Task: estimate the DD-PBE0 on HSE06 geometries result for substitutional Zr on the Hf site neighboring substitutional La on the Hf site in m-hafnium oxide (charge +1, spin 1, about C1 symmetry, nucleus: Hf with 7 O at 2.02 to 2.45 Å, 5.06 Å from the atom with the most spin) (remark: the isotropic part lacks core polarization).
Answer: A_iso(¹⁷⁷Hf) -11.0 MHz and dipolar ¹⁷⁷Hf hyperfine coupling constant T (A∥ = a_iso + 2T) -0.49 MHz

Task: estimate the HSE06 hybrid DFT result for substitutional Si on the Hf site neighboring substitutional Si on the Hf site in HZO (Pc) (polar orthorhombic phase, Hf and Zr in alternate (001) planes, charge -1, spin 1/2, about C1 symmetry, nucleus: Hf with 7 O at 2.10 to 2.24 Å, 3.68 Å from the atom with the most spin) (remark: hardly checked against measurements for such a metal; this charge is never the stable one; the isotropic part lacks core polarization).
Answer: A_iso(¹⁷⁷Hf) 13.6 MHz and dipolar ¹⁷⁷Hf hyperfine coupling constant T (A∥ = a_iso + 2T) -0.35 MHz